Sr$_{2}$SOCl$_{2}$ (#5); r2SCAN+D3(BJ); average electron effective mass 0.85 m0
CsH5P2O8 (P-1), +1.5% biaxial strain in the (100) plane; DFT (PBEsol); average electron effective mass 0.50 m0
BeCd$_{3}$S$_{4}$ (#121); AM05; average electron effective mass 0.18 m0
LiCd$_{2}$GaS$_{4}$ (#82), +3% biaxial strain in the (001) plane; HSE06 hybrid DFT; average electron effective mass 0.23 m0
Pb3O4 (Pbam); HSE06 hybrid DFT; average electron effective mass 0.47 m0
C$_{2}$HCl$_{5}$ (#62); DFT-LDA; average electron effective mass 2.14 m0
W3Se3S2Te (Cm), +4.5% shear strain between [100] and [010]; rev-vdW-DF2; average electron effective mass 0.61 m0
zinc telluride (#181), at 6 GPa; r2SCAN meta-GGA; average electron effective mass 0.24 m0 [measured: ZnTe (F-43m) at ambient pressure: electron mass 0.12 m_e (average weighted mass)]
C$_{12}$H$_{12}$CrO$_{6}$ (#146), at 1.5 GPa; rVV10 (remark: doubtful: two programs disagree under rVV10); average electron effective mass 3.60 m0
Ca$_{4}$Ti$_{3}$O$_{10}$ (#139), at 20 GPa; DFT (PBEsol); average electron effective mass 0.51 m0
neon (#229); HSE06+D3; average electron effective mass 0.77 m0 [measured: Ne (solid, Fm-3m): electron mass 0.5 m_e (from Wannier series of methyl iodide impurity, impurity absorption spectra)]
C$_{7}$H$_{6}$N$_{4}$Se (#2); DFT-LDA (remark: doubtful); average electron effective mass 4.71 m0
C$_{6}$HF$_{5}$O (#9), -3% uniaxial strain along [100], other dimensions held; r2SCAN+D3(BJ)-ATM; average electron effective mass 0.64 m0
Rb2MgIBr3 (Immm); DFT (PBEsol); average electron effective mass 0.35 m0
C$_{4}$H$_{4}$N$_{8}$ (#14), at 1.5 GPa; r2SCAN+D3(BJ); average electron effective mass 1.46 m0
YNiSb (F-43m), -1.6% biaxial strain in the (001) plane; DFT (PBEsol) (remark: doubtful: the gap is so narrow that the bands may be inverted); average electron effective mass 0.78 m0